DFT results

| crystal | symmetry | case | theory | result | expt. |
|---|---|---|---|---|---|
| Na2ZrS3 | No. 12 | - | r²SCAN+rVV10 | r2SCAN phonon thermal conductivity in the a direction at 300 K from Boltzmann transport theory 3.07 W/mK; BTE-calculated b-direction phonon thermal conductivity κph at 300 K in r2SCAN 2.64 W/mK; lattice contribution to the c-axis thermal conductivity at 300 K from Boltzmann transport theory at the r2SCAN level 2.05 W/mK; MFP below which phonons contribute 50% of κ_lat at 300 K (r²SCAN, BTE) 21.5 nm; average lattice thermal conductivity κL at 300 K without isotope scattering (Boltzmann transport equation, r2SCAN) 2.54 W/mK; r2SCAN BTE 4ph share of heat-carrying phonon scattering at T = 300 K 10.0 % | - |
| BaZn2Si2O7 | No. 63 | - | perturbation theory (r²SCAN) | ε∞ (AMSET input) 2.9 | - |
| Hg4In3 | No. 2 | - | r2SCAN meta-GGA | V/N 26 A^3/atom | - |
| AlTa2O6 | No. 65 | - | r²SCANh | V/N 11 A^3/atom | - |
| SmNiSb2(102) surface | No. 129 | without spin polarization | r2SCAN meta-GGA | vacuum work function 4.4 eV | - |
| Zn3Ga2Se6 | No. 8 | - | HSE06 hybrid DFT | calculated band gap 2.2 eV | - |
| Zn3BeTe4 | No. 215 | - | HSE06 hybrid DFT | calculated direct gap Eg^dir 2.81 eV | - |
| Y3RhO6 | R-3 | - | r2SCAN meta-GGA | enthalpy of formation -3.1 eV atom⁻¹ | - |
| TlZnGaO4 | No. 160 | - | an optimally tuned hybrid with spin-orbit coupling | calculated band gap 2.4 eV | - |
| Sc6OsSb2 | No. 189 | - | the Boltzmann equation for a metal (on r²SCAN's electron-phonon coupling, with PBEsol's spin-orbit correction) | r2SCAN electron mean free path at 300 K, including any spin-orbit correction 1.2 nm; phonon contribution to the electrical resistivity at 300 K at the r2SCAN level, with any spin-orbit coupling (SOC) correction included 256.60 micro-ohm cm; r2SCAN square-wire resistivity ρ (w = 8 nm, T = 300 K, any SOC correction included) 213.5 micro-ohm cm; Drude scattering time τ at 300 K 4.87 fs; resistivity along the most resistive direction divided by that along the least resistive (r²SCAN, any spin-orbit correction included) 1.55; minimum over directions of the phonon-limited resistivity ρ at 300 K (r2SCAN, with SOC correction if any) 196.19 micro-ohm cm | - |
| AgInSnSe4 | No. 82 | - | derived from AMSET without the carriers' screening of phonons (r²SCAN's bands fitted to HSE06's, with spin-orbit coupling), and from the phonons' Boltzmann equation (r²SCAN+rVV10) | maximum n-type thermoelectric figure of merit at 900 K (κL scaled from 300 K) 0.66 | - |
| ordered ZnTe0.5S0.5 | No. 8 | - | HSE06 hybrid DFT | calculated direct gap Eg^dir 2.11 eV; calculated Eg (with SOC) 1.99 eV | ZnTe0.5S0.5 (alloy): band gap = 2.36 eV |
| Sr2GeSe4 | Ama2 | - | the Bethe-Salpeter equation (on r²SCAN's bands) | BSE binding energy of the lowest singlet exciton 0.212 eV; energy difference ΔE between the first non-dark singlet state and the lowest singlet state 0.000 meV | - |
| high-temperature tetragonal niobium oxide phosphate | - | - | HSE06, of the electrons alone, at long wavelengths | birefringence Δn 0.030; n 1.866 | - |
| SrNb8O14 | No. 55 | - | Meep, on r²SCAN with the gap of HSE06 | extinction ratio of the wire grid at 365 nm 17.4 dB; transmission of the wire grid at 365 nm 71 % | - |
| Pt5InP | No. 123 | - | r²SCAN, from the optical spectrum | intraband plasma energy ħω_p 3.48 eV | - |